First-principles data

According to r2SCAN, a neutral O(i) center in SnTi2 (No. 139) (27-atom cell, Sn-rich growth conditions) has an E_form of -4.78 eV.

According to LDA, a sheet of SnAt2 (P63mc) (2 layers) has a calculated lowest direct bandgap of 1.527 eV.

According to HSE06, AsGa2N (No. 6) has an electronic density of states near the Fermi level (within about 0.4 eV) of 0.058 states/eV per atom.

At the LDA level, a 2D sheet of Mo2S3Se3Ti (No. 8) (1-layer-thick film) (remark: doubtful) shows an EA of 5.82 eV.

At the r²SCAN+rVV10 level, a Ca(Cu) center in beta-CCuNS (No. 186) (1/8 substitution) (remark: doubtful) shows a total spin moment per cell of 0.312 μ_B and a largest on-site spin moment of 0.007 μ_B.

At the HISS level, the (001) face of AuGaZr (No. 62) (11.8 Å thick film) shows a calculated energy gap of 0.00 eV.

At the EAM (force field) level, AlNiPt (No. 62) shows a polycrystalline shear wave velocity of 2.061 km s⁻¹ and a Θ_D (elastic) of 289.3 K.

At the r2SCAN level, AlNb2Ta3 (No. 166) shows a calculated energy gap of 0.00 eV.

At the AM05 level, the (10-10) surface of Ti3Pd3Ge2Si (P-62m) (11.3 Å film) (remark: doubtful: it includes the strain energy of another functional's geometry) shows a surface energy per unit area of 2.25 J/m².

According to TM, a neutral Co(Li) center in CoGeLiZr (No. 216) (periodic cell with 32 atoms) has a total spin moment per cell of 2 μ_B and a largest on-site spin moment of 1.431 μ_B.

According to SG4, the (010) surface of CaPb4S5 (Immm) (8.8 Å film) has a valence band maximum below the vacuum level of 4.17 eV.

According to rMS-RPBEl, a neutral Hg(i) center in Br4HgNa2 (No. 65) (28-site supercell, all Δμ = 0 relative to the elemental phases) (remark: doubtful: it includes the strain energy of another functional's geometry) has an E_form of 0.86 eV.

At the PBEsol level, the (100) face of BiSbSrZn (No. 139) (11.2 Å thick film) shows a work function Φ of 3.98 eV.

According to LDA, Ca3Ga4Si2 (No. 12) has an electronic density of states near the Fermi level (within about 0.2 eV) of 0.311 states/eV per atom.

According to OFR2, a neutral Al-on-Ag antisite (site 4 of 4) in Ag2Al (Cm) (36-atom cell) has an electronic density of states near the Fermi level (within about 0.4 eV) of 0.275 states/eV per atom.

At the r2SCAN level, a Li(In) center in α-copper indium diselenide (1/10 substitution) shows an a-axis length of 5.773 Å, a c-axis length of 11.64 Å, a mean dopant–neighbour distance over the 4 closest atoms of 2.522 Å and a per-atom volume change ΔV/V_0 of -1.256 %.

According to PBEsol, a neutral V(Ti) center in HfMg2N4Ti (No. 10) (periodic cell with 32 atoms) has a total spin moment per cell of 2.026 μ_B and a largest on-site spin moment of 0.285 μ_B.

At the HISS level, Be2SSe4Zn3 (No. 8) (remark: doubtful) shows an electron effective mass m* of 0.20 m0.

According to LDA, a Bi(Ga) center in GaNTi2 (No. 194) (1/8 substitution) has an electronic density of states near the Fermi level (within about 0.4 eV) of 0.479 states/eV per atom.

According to WC, AlLaS3 (No. 167) has an atomic volume of 20.3 A^3/atom.

According to GW (G₀W₀@HSE06), La2S3Se (No. 44) has a calculated energy gap of 2.90 eV.

At the PBEsol level, a Cu(Mg) center in Ga5Mg2 (No. 139) (1/12 substitution) shows an electronic density of states near the Fermi level (within about 0.4 eV) of 0.278 states/eV per atom.

According to HSE06, the (001) face of CoSi2Ti3 (No. 58) (11.2 Å thick film) has a work function Φ of 4.07 eV.

According to PET-MAD-S 1.6 (machine-learned potential), the (11-20) face of KRhSe2 (No. 166) (5.8 Å thick film) has a surface energy per unit area of 0.76 J/m².